- clean (0001) facet of α-phase Al₂O₃, ordered monolayer of the phosphonic acid C10H6F17O3P (R-PO(OH)2 → RPO3H* + H*, R = 1H,1H,2H,2H-perfluorodecyl, H* on a surface anion), 3.41 molecules per square nanometre, with 2 in the computational cell: optB88-vdW on rev-vdW-DF2 geometries (remark: not checked against measurements; protons moved, so the layer isn't quite the equation's product; includes a rearrangement of the surface) reaction energy per molecule (from the uncoated surface and the gas, negative if favourable) -4.76 eV
- bare Cu(100), ordered monolayer of the phosphonic acid C10H6F17O3P (R-PO(OH)2 → RPO3H* + ½ H2, R = 1H,1H,2H,2H-perfluorodecyl), 2.63 molecules per nm², 1 per cell: optB88-vdW on rev-vdW-DF2 geometries (remark: not checked against measurements) reaction energy per molecule (from the uncoated surface and the gas, negative if favourable) -2.81 eV
- unmodified molybdenum (110), ordered monolayer of the sulfonic acid C12H26O3S (R-SO3H → RSO3* + ½ H2, R = dodecyl), 3.58 molecules per square nanometre, with 1 in the computational cell: optB88-vdW on rev-vdW-DF2 geometries (remark: not checked against measurements) reaction energy per molecule (from the uncoated surface and the gas, negative if favourable) -3.87 eV
- pristine (1̄11) facet of monoclinic-phase HfO₂, ordered monolayer of the amine C4H11N (R-NH2 → RNH2*, R = butyl), 2.29 molecules per square nanometre, with 1 in the computational cell: rev-vdW-DF2 (remark: not checked against measurements) reaction energy per molecule (from the uncoated surface and the gas, negative if favourable) -1.72 eV, reaction energy per area (from the uncoated surface and the gas, negative if favourable) -3.9 eV/nm²
- unmodified tungsten (110), ordered monolayer of the thiol C12H23F3S (R-SH → RS* + ½ H2, R = 12,12,12-trifluorododecyl), 3.54 molecules per square nanometre, with 1 in the computational cell: optB88-vdW on rev-vdW-DF2 geometries (remark: not checked against measurements) reaction energy per molecule (from the uncoated surface and the gas, negative if favourable) -3.70 eV